The Hᵢ defect in SrAl₂Sb₂O₇ (R32) was studied in DFT-HSE06 (remark: further charges may be stable), where its (−/+) defect level above the top of the valence band equals 3.27 eV and its (−/+) defect level below the bottom of the conduction band equals 1.11 eV.
Ti₂MoSn(100) (P4/mmm) (MoSn termination above 2 Ti and, on the other side, 2 Ti termination above MoSn) was studied in DFT-r2SCAN, where its avg. surface energy γs equals 2.25 J/m² and its mean direction-averaged surface stress (tensile positive) equals 1.6 N/m.
The In_Cd defect in Cs₂CdSn₃Se₈ (P2₁2₁2₁) was studied in r2SCAN+rVV10 with HSE06 band edges (remark: further charges may be stable), where its unpaired electron count at charge +1 equals 0.00 and its unpaired electron count at charge 0 equals 1.
Within r2SCAN with HSE06 band edges, the Sb_Ge defect in CuGeAsS (R3m) (growth conditions most conducive to defect formation) (remark: further charges may be stable) is found to have a formation energy at the VBM for charge state +1 of 0.77 eV and a formation energy at the VBM for charge state -1 of 1.83 eV.